Simulation summary

DFT-r2SCAN run on Y8NSe4S3 [R-3m] finished: mean Bader basin volume (Y) = 15.6 Å³, mean Bader basin volume (N) = 18.7 Å³, mean Bader basin volume (Se) = 31.2 Å³, mean Bader basin volume (S) = 26.6 Å³
DFT-r2SCAN run on ScNiGe3 [Cmmm] finished: unscreened plasma energy of free electrons = 4.02 eV, least unscreened plasma energy over polarisations = 2.40 eV, lowest plasmon = 16.71 eV, sunlight absorbed by an opaque piece = 43 %, daylight through a 10 nm film = 19 %, width of hyperbolic range = 0.00 eV
r²SCAN+rVV10 run on BaBiCuSe3 [P21/m] finished: theoretical least direct gap = 0.91 eV, theoretical band gap with spin-orbit coupling = 0.32 eV
r²SCAN+U run on CaEu2(BO3)2 [C2/m] finished: mean spins with what they induce (Eu) = 7 μB
r²SCAN+rVV10 run on NaCaBiBr6 [P-31c] finished: mean Bader basin volume (Na) = 10.0 Å³, mean Bader basin volume (Ca) = 13.6 Å³, mean Bader basin volume (Bi) = 21.8 Å³, mean Bader basin volume (Br) = 40.8 Å³
DFT-r2SCAN run on CaNi2Al3 [Cmcm] finished: interband ε2 (0.5 eV) = 68, interband ε2 (0.75 eV) = 45, interband ε2 (1 eV) = 26, interband ε2 (1.25 eV) = 18, interband ε2 (1.5 eV) = 14, interband ε2 (2 eV) = 13
DFT-r2SCAN run on HfVSi [P4/nmm] finished: absorption of a small sphere in water (400 to 700 nm) = 13 μm²/μm³, absorption of a small sphere in water (700 to 1350 nm) = 4.4 μm²/μm³
DFT-r2SCAN run on Pt2CuAu [C2/m] finished: states at the Fermi level per eV per atom of its element (Pt 5d) = 0.61, states at the Fermi level per eV per atom of its element (Cu 3d) = 0.11, states at the Fermi level per eV per atom of its element (Au 5d) = 0.10